Calculated properties

With r2SCAN+D3(BJ), we obtain for In2Se3S2 [Cm] an enthalpy of formation of -0.4 eV per atom.
With SevenNet-l3i5 (machine-learned potential), we obtain for Al₂SiO [I4̄2d, no. 122] an enthalpy of formation of -1.0 eV per atom.
Calculations on GeSi₁₂C [R3m, no. 160] with DFT-PBEsol yield an enthalpy of formation of 0.2 eV per atom.
Calculations on Nb₃MoN₂ [P3m1, no. 156] with DFT-PBEsol yield an enthalpy of formation of -0.8 eV per atom.
Calculations on Ag₄Tl₄S₆TeSe [P1, no. 1] with DFT-r2SCAN yield an enthalpy of formation of -0.2 eV per atom.
Calculations on SnTe [P63/mmc] with DFT-HSE06 (remark: doubtful: it includes the strain energy of another functional's geometry) yield an enthalpy of formation of -0.2 eV per atom. In experiments on SnTe (Fm-3m), the formation enthalpy is -60.7 kJ/mol (298 K).
With DFT (LDA), we obtain for C₃H₅NSe₂ [P1̄, no. 2] (remark: doubtful: it includes the strain energy of another functional's geometry) an enthalpy of formation of -0.1 eV per atom.
With WC, we obtain for SrYFe₂O₅ [P4/mmm, no. 123] (remark: doubtful: it includes the strain energy of another functional's geometry) an enthalpy of formation of -2.3 eV per atom.